At the HSE level, Te-site W in free-standing 2H-MoTe2 single layer (remark: the spin is unsure; such sites, shapes and spins missed their lab check) shows an overall spin moment when the charge is -2 of 2 Bohr magnetons.